Calculated properties

harmonic transition-state theory on r2SCAN+rVV10//rev-vdW-DF2 predicts that the decomposition of surface-bound MoBr4 to surface-bound MoBr3 and Br on Mo(110) with 5.3 coadsorbed I atoms per nm² (1.12 nm² of surface per periodic cell) (remark: the same calculation in rev-vdW-DF2 missed its lab check on clean surfaces' barriers; the layer rearranges into a higher form than its reference, and a lower one may exist; the barrier may be too high, as the path starts above the reactants' lowest state; the barrier may be too low, as DFT didn't follow the whole path) has a log10 of the forward rate constant in s⁻¹ at 200 °C of -3.7, a log10 of the forward rate constant in s⁻¹ at 300 °C of -0.8, a log10 of the forward rate constant in s⁻¹ at 400 °C of 1.2 and a lg(k_rev/s⁻¹) at 300 °C, site-normalised, unit coverages of -6.8.

harmonic transition-state theory on rev-vdW-DF2 predicts that CCC* → C2* + C* on Ru(10-11) (remark: this method missed its lab check on barriers) has a log10 of the forward rate constant in s⁻¹ at 200 °C of 4.5, a log10 of the forward rate constant in s⁻¹ at 300 °C of 6.1, a log10 of the forward rate constant in s⁻¹ at 400 °C of 7.1 and a lg(k_rev/s⁻¹) at 300 °C, site-normalised, unit coverages of 0.0.